First-principles data

FLaPRh (space group P4/nmm), (100) surface plane, film thickness 9.7 Å by SG4 (remark: doubtful: it includes the strain energy of another functional's geometry) → surface energy γ 1.19 J/m²
AuPdPt₄ (space group P4/mmm), (110) surface plane, film thickness 7.9 Å by r²SCAN → surface energy γ 1.85 J/m²